DFT results

crystal	symmetry	case	functional	remark	result	experiment
Bi2Se3	P-3m1	-	rev-vdW-DF2	-	computed smallest direct gap 0.385 eV	Bi2Se3 (tetradymite, R-3m): band gap 0.27 eV (298 K)
FeGa2Se4	#82	-	vdW-DF2	-	net moment 0.57 μB/atom	-
InGaAl3N5	#160	(0001) biaxial strain, ε = -1.5%	PET-OMAD-S (machine-learned potential)	-	mean lattice thermal conductivity at 300 K 83.52 W/(m K); lattice thermal conductivity across the c axis at 300 K 108.9 W/(m K); mean lattice thermal conductivity at 300 K with a single isotope of each element 85.96 W/(m K)	-
CaPt2BP	#107	constrained to the CaCo2BP lattice	DFT-LDA	-	density of states within about 0.2 eV of the Fermi level 0.323 states/eV per atom	-
MnPt2Ni2	#12	-	HISS	-	net moment 1.42 μB/atom	-
Sn2TaNbO7	#8	+2% axial strain in the [001] direction	r2SCAN meta-GGA	-	static permittivity 29.4	-
La5In	#123	-	r2SCAN meta-GGA	-	bulk modulus 26 GPa	-
Mg2EuAs2	#164	(0001) biaxial strain, ε = -1.5%	PBEsol+D3(BJ)+U	-	net moment 1.40 μB/atom	-
Y2S3	#70	-	DD-RSH-CAM	-	computed band gap 3.31 eV	Y2S3 (monoclinic, P21/m): band gap 2.58 eV
Ga5Sn	#65	-	WC	-	density of states within about 0.2 eV of the Fermi level 0.429 states/eV per atom	-
BaLa3Pd	#221	-	r2SCAN meta-GGA	-	density 5.319 g/cm³; mean distance to the nearest neighbour 3.199 Å; lattice constant a 5.908 Å; mean distance from the La site to its 2 nearest neighbours 2.954 Å	-
MgZn2S2Se	I-4m2	+2.25% shear strain between [110] and [001]	HSE06 hybrid DFT	-	computed smallest direct gap 3.134 eV	-
V2Al	#139	-	GGA-PBEsol	-	elastic constant C13 102.1 GPa; elastic constant C33 245.9 GPa; elastic constant C44 123.2 GPa; Poisson's ratio (Hill average) 0.247; longitudinal speed of sound in a polycrystal 7.489 km/s; transverse speed of sound in a polycrystal 4.343 km/s	-
InAl3AsSb3	#156	-	r2SCAN+SOC	-	volume 29.1 Å³/atom	-
KRhSe2	#164	-	GGA-PBEsol	-	elastic Debye temperature 277.7 K	-
Al2S3	Cc	-	PBE0	-	computed band gap 4.75 eV	Al2S3 (wurtzite): band gap 4.1 eV (298 K)
AuGeP	#160	-	r2SCAN meta-GGA	-	mean electron mass 0.17 m_e	-
Pb3CaTe4	Cmmm	-	PET-MAD-S 1.6 (machine-learned potential)	-	lowest optical phonon at the zone centre (negative if imaginary) 27.54 cm⁻¹	-
Cd4MgSTe4	#160	-	GGA-PBEsol	without LO-TO splitting	top optical phonon 277 cm-1	-
VPdSb	#216	under 2.5 GPa	WC	-	net moment 0.67 μB/atom	-
LiBeSb	P63mc	-	GGA-PBEsol	-	energy of formation -0.27 eV/atom	-
YbWO4	#65	-	GGA-PBEsol	-	bulk modulus 168 GPa	-
ZnZrF6	R-3	+0.8% uniaxial strain along [0001]	GGA-PBEsol	-	lattice constant a 5.660 Å; lattice constant c 14.06 Å; density 3.457 g/cm³; mean distance to the nearest neighbour 2.009 Å; shortest distance from Zr to its first shell of neighbours 2.007 Å; longest distance from Zr to its first shell of neighbours 2.007 Å	-
ZnAs	#61	under 16 GPa	GGA-PBEsol	without LO-TO splitting	top optical phonon 313 cm-1	-